Calculated properties

[transition-state theory on optB88-vdW//r2SCAN+rVV10] a-SiO2 (4.1 OH/nm²), reaction O-[C4H12NSi]* + MoO2Br2 → O-MoOBr2(O[C4H12NSi])* at a full inhibitor layer of bis(dimethylamino)dimethylsilane (bound by SiMe2(NMe2)2 + H* → SiC4H12N* + C2H7N; 2.1 per nm²), less one molecule per cell,, 1.45 nm² cell, gas at 10 Pa (remark: not checked against measurements; an unconfirmed saddle; one patch of a glass that a learned potential made; the reference layer relaxed to a lower form; the slab has a lower form; with estimated vibrations): log10 of the rate constant from the adsorbed state in s⁻¹ at 400 °C = 0.5